Calculated properties

r2SCAN meta-GGA gives Cd2Zn2SSe3 in P3m1 a calculated largest Eg near the Fermi energy of 1.377 eV and a calculated E_LUMO − E_HOMO of 1.377 eV.